According to PBE0-D3(BJ)/SMD//B3LYP-D4 with no outer waters and a literature proton hydration energy, [Bi(OH)3](aq) + H2O ⇌ [Bi(OH)4]⁻(aq) + H⁺(aq) (remark: the same calculation in ωB97M-V/SMD missed its lab check; the method's mean absolute error on like measurements is 4.1 log units) has a pKa at 25 °C of 18.7.
According to r2SCAN-D4/SMD//B3LYP-D4 with no outer waters and a literature proton hydration energy, H⁺ release from CH3N5 forming CH2N5⁻ in aqueous medium (ligand, in any protonation state: 5-aminotetrazolate) (remark: the same calculation in ωB97M-V/SMD missed its lab check; the method's mean absolute error on like measurements is 3.4 log units) has a pKa at 25 °C of 9.7.
According to PBE0-D3(BJ)/SMD//B3LYP-D4 with 12 explicit outer waters, the ionization of the monoanion [NiCl3(H2O)3]⁻ to the dianion [NiCl3(OH)(H2O)2]²⁻ and H⁺ in aqueous media (remark: the same calculation in ωB97M-V/SMD missed its lab check; the method's mean absolute error on like measurements is 2.2 log units; a species may have a lower form) has a pKa at 25 °C of 10.0.
According to LC-ωPBE-D3(BJ)/SMD//B3LYP-D4 with no outer waters and a literature proton hydration energy, the dissociation of aqueous [WO(C2O4)(OH)2(H2O)] into H⁺ and [WO2(C2O4)(OH)(H2O)]⁻ (ligand, in any protonation state: oxalate) (remark: the same calculation in ωB97M-V/SMD missed its lab check; the method's mean absolute error on like measurements is 4.1 log units) has a pKa at 25 °C of -3.7.
At the ωB97M-V/SMD//B3LYP-D4 with 12 explicit outer waters level, the dissociation of aqueous [Mn(OH)3(H2O)3] into H⁺ and [Mn(OH)4(H2O)2]⁻ (remark: this method missed its lab check; the method's mean absolute error on like measurements is 1.6 log units) shows a pKa at 25 °C of 6.8 and a standard Gibbs energy of reaction at 25 °C of 38.7 kJ/mol.
According to ωB97M-V/SMD//B3LYP-D4 with 12 explicit outer waters plus a DLPNO-CCSD(T) correction found without them, the ionization of the monoanion [Zr(OH)5(H2O)]⁻ to the dianion [Zr(OH)6]²⁻ and H⁺ in aqueous media (remark: the same calculation in ωB97M-V/SMD missed its lab check; the method's mean absolute error on like measurements is 1.9 log units) has a pKa at 25 °C of 10.8.
At the ωB97M-V/SMD//B3LYP-D4 with no outer waters and a literature proton hydration energy level, the aqueous equilibrium [B(OH)3] + H2O ⇌ [B(OH)4]⁻ + H⁺ (remark: this method missed its lab check; the method's mean absolute error on like measurements is 4.1 log units) shows a pKa at 25 °C of 12.5 and a standard Gibbs energy of reaction at 25 °C of 71.4 kJ/mol.
At the ωB97M-V/SMD//B3LYP-D4 with 12 explicit outer waters level, the aqueous-phase conversion of [ZnF(H2O)5]⁺ to [ZnF(OH)(H2O)3] with release of H2O and H⁺ (remark: this method missed its lab check; the method's mean absolute error on like measurements is 1.6 log units) shows a pKa at 25 °C of 9.7 and a standard Gibbs energy of reaction at 25 °C of 55.1 kJ/mol.
According to r2SCAN-D4/SMD//B3LYP-D4 with no outer waters and a literature proton hydration energy, the ionization of the monoanion [RuO3(OH)(H2O)]⁻ to the dianion [RuO3(OH)2]²⁻ and H⁺ in aqueous media (remark: the same calculation in ωB97M-V/SMD missed its lab check; the method's mean absolute error on like measurements is 4.0 log units) has a pKa at 25 °C of 11.2.
According to ωB97M-V/SMD//B3LYP-D4 with 12 explicit outer waters, the aqueous equilibrium [Cu(OH)(H2O)] ⇌ [Cu(OH)2]⁻ + H⁺ (remark: this method missed its lab check; the method's mean absolute error on like measurements is 1.6 log units) has a pKa at 25 °C of 10.5 and a standard Gibbs energy of reaction at 25 °C of 60.0 kJ/mol.
At the ωB97M-V/SMD//B3LYP-D4 with 12 explicit outer waters level, the aqueous-phase conversion of [Cu(C3H3O4)(H2O)4]⁺ to [Cu(C3H2O4)(H2O)3] with release of H2O and H⁺ (ligand, in any protonation state: malonate) (remark: this method missed its lab check; the method's mean absolute error on like measurements is 1.6 log units) shows a pKa at 25 °C of -1.3 and a standard Gibbs energy of reaction at 25 °C of -7.4 kJ/mol.
According to PBE0-D3(BJ)/SMD//B3LYP-D4 with 12 explicit outer waters, [SiF(OH)3](aq) + H2O ⇌ [SiF(OH)4]⁻(aq) + H⁺(aq) (remark: the same calculation in ωB97M-V/SMD missed its lab check; the method's mean absolute error on like measurements is 2.2 log units) has a pKa at 25 °C of 9.6.
At the r2SCAN-D4/SMD//B3LYP-D4 with no outer waters and a literature proton hydration energy level, the protolytic equilibrium [Mn(OH)2(H2O)3] ⇌ H⁺ + [Mn(OH)3(H2O)]⁻ + H2O in aqueous medium (remark: the same calculation in ωB97M-V/SMD missed its lab check; the method's mean absolute error on like measurements is 4.0 log units) shows a pKa at 25 °C of 13.2.
At the ωB97M-V/SMD//B3LYP-D4 with no outer waters and a literature proton hydration energy level, [Ru(HO2)2(H2O)4]⁺(aq) = [Ru(HO2)2(OH)(H2O)3](aq) + H⁺(aq) (ligand, in any protonation state: peroxide) (remark: this method missed its lab check; the method's mean absolute error on like measurements is 4.1 log units) shows a pKa at 25 °C of 6.5 and a standard Gibbs energy of reaction at 25 °C of 37.3 kJ/mol.
According to ωB97M-V/SMD//B3LYP-D4 with 12 explicit outer waters plus a DLPNO-CCSD(T) correction found without them, the aqueous equilibrium [Ti(OH)4(H2O)2] ⇌ [TiO(OH)3]⁻ + 2 H2O + H⁺ (remark: the same calculation in ωB97M-V/SMD missed its lab check; the method's mean absolute error on like measurements is 1.9 log units) has a pKa at 25 °C of 0.7.
At the r2SCAN-D4/SMD//B3LYP-D4 with no outer waters and a literature proton hydration energy level, [Co(C2H7O7P2)(H2O)4]⁺(aq) = [Co(C2H6O7P2)(H2O)4](aq) + H⁺(aq) (ligand, in any protonation state: 1-hydroxyethane-1,1-diphosphonate) (remark: the same calculation in ωB97M-V/SMD missed its lab check; the method's mean absolute error on like measurements is 4.0 log units) shows a pKa at 25 °C of -1.9.
At the ωB97M-V/SMD//B3LYP-D4 with 12 explicit outer waters level, the aqueous equilibrium [CeO(H2O)6]²⁺ ⇌ [Ce(OH)3(H2O)4]⁺ + H⁺ (remark: this method missed its lab check; the method's mean absolute error on like measurements is 1.6 log units) shows a pKa at 25 °C of 6.4 and a standard Gibbs energy of reaction at 25 °C of 36.6 kJ/mol.
At the PBE0-D3(BJ)/SMD//B3LYP-D4 with 12 explicit outer waters level, the ionization of [Co(NH2OH)(H2O)5]²⁺ in water to H⁺ and the conjugate base [Co(NH2OH)(OH)(H2O)4]⁺ (ligand, in any protonation state: hydroxylamine) (remark: the same calculation in ωB97M-V/SMD missed its lab check; the method's mean absolute error on like measurements is 2.2 log units) shows a pKa at 25 °C of 5.6.
According to PBE0-D3(BJ)/SMD//B3LYP-D4 with 12 explicit outer waters, the protolytic equilibrium [ReO3(OH)(H2O)] ⇌ H⁺ + [ReO4]⁻ + H2O in aqueous medium (remark: the same calculation in ωB97M-V/SMD missed its lab check; the method's mean absolute error on like measurements is 2.2 log units; a species may have a lower form) has a pKa at 25 °C of -7.8.
At the PBE0-D3(BJ)/SMD//B3LYP-D4 with no outer waters and a literature proton hydration energy level, the aqueous equilibrium HCO3⁻ ⇌ CO3²⁻ + H⁺ (ligand, in any protonation state: carbonate) (remark: the same calculation in ωB97M-V/SMD missed its lab check; the method's mean absolute error on like measurements is 3.8 log units) shows a pKa at 25 °C of 20.5.
According to r2SCAN-D4/SMD//B3LYP-D4 with 12 explicit outer waters, the dissociation of aqueous [TiO(HPO4)(H2O)4] into H⁺ and [Ti(HPO4)(OH)3(H2O)2]⁻ (ligand, in any protonation state: phosphate) (remark: the same calculation in ωB97M-V/SMD missed its lab check; the method's mean absolute error on like measurements is 2.6 log units) has a pKa at 25 °C of -0.4.
According to ωB97M-V/SMD//B3LYP-D4 with 12 explicit outer waters, H⁺ release from CH2O2 forming CHO2⁻ in aqueous medium (ligand, in any protonation state: formate) (remark: the method's mean absolute error on like measurements is 1.1 log units) has a pKa at 25 °C of 2.2 and a standard Gibbs energy of reaction at 25 °C of 12.3 kJ/mol.
According to ωB97M-V/SMD//B3LYP-D4 with 12 explicit outer waters, the ionization of [Ga(CH3N5)(OH)(H2O)4]²⁺ in water to H⁺ and the conjugate base [Ga(CH3N5)(OH)2(H2O)3]⁺ (ligand, in any protonation state: 5-aminotetrazolate) (remark: this method missed its lab check; the method's mean absolute error on like measurements is 1.6 log units) has a pKa at 25 °C of 4.9 and a standard Gibbs energy of reaction at 25 °C of 28.2 kJ/mol.
At the ωB97M-V/SMD//B3LYP-D4 with no outer waters and a literature proton hydration energy level, the dissociation of aqueous [NbOCl2(OH)(H2O)2] into H⁺ and [NbOCl2(OH)2(H2O)]⁻ (remark: this method missed its lab check; the method's mean absolute error on like measurements is 4.1 log units) shows a pKa at 25 °C of -0.3 and a standard Gibbs energy of reaction at 25 °C of -1.6 kJ/mol.